Simulation summary

| formula | space group | functional | bulk modulus [GPa] |
|---|---|---|---|
| SnMoS₄ | Cm, no. 8 | rVV10 | 36 |
| RuRhAl₂ | P4/mmm, no. 123 | DFT-PBEsol | 218 |
| Zr₃Ti₃Zn₂Si | P6̄2m, no. 189 | PET-OMAD-S (machine-learned potential) | 104 |
| SrCa2LiN | P4/mmm | DFT-PBEsol | 37 |
| Rb₂TeS₂F₄ | C2/m, no. 12 | DFT-PBEsol | 10 |
| Na2SeS | P63mc | PET-OMat-S (machine-learned potential) | 23 |
| CaRuRhAs2 | I-4m2 | DFT-HSE06 | 109 |
| Ba4SSe3 | R-3m | DFT-PBEsol | 42 |